Computed values

ωB97X-D3(BJ) predicts that gaseous CF3COF⁻ (doublet, anion of: trifluoroacetyl fluoride) has a zero point energy (ZPE) of 0.638 eV, a harmonic wavenumber of the lowest-frequency vibration of 78 cm^-1 and a highest harmonic vibrational frequency of 1596 cm^-1.

RPBE//rev-vdW-DF2 predicts that the CNCNC/Ni(111) adsorption system (remark: the same calculation in rev-vdW-DF2 missed its lab check) has a formation energy referenced to gas-phase CH$_4$, NH$_3$ and H$_2$ of 8.45 eV.